Computed values

[RPBE//rev-vdW-DF2] the reaction Ir(CH2CHCHCH2)* → Ir(CH2CHCCH2)* + H* on Ir(211): activation barrier from the adsorbed reactant = 0.92 eV